Within r2SCAN+rVV10, the tetragonal polymorph of Hf0.5Zr0.5O2 (P42/nmc) with cerium replacing 6.25% of the host cations (epitaxially strained to the (111) plane of the polar phase at +1% biaxial strain, in its own lowest-energy orientation, single Hf15Zr15Ce2O64 SQS) (remark: this method missed its lab check) is found to have an energy relative to the polar Pca21 film of 39.6 meV per formula unit.